DFT results

Compound	Symmetry	Functional	Elastic stiffness constant C33 [GPa]	Elastic stiffness constant C44 [GPa]	Elastic stiffness constant C66 [GPa]	measured
KF	Fm-3m	rev-vdW-DF2	73.6	13.0	13.0	C44 = 12.5 GPa (single crystal, 300 K)
LiGdF4	I41/a	AM05	147	35.6	22.9	-